{"formula": "substitutional Ti on the Si site near the Si3N4 surface covered with SiO2", "case": "1.1 Å into the amorphous SiO2 from interface 2, at a site bonded to 1 N + 3 O", "xc": "HISS", "remark": "one site in one model; the same calculation in HSE06 missed its lab check", "transition level above valence band of amorphous Si3N4 (0/-1) [eV]": 2.92}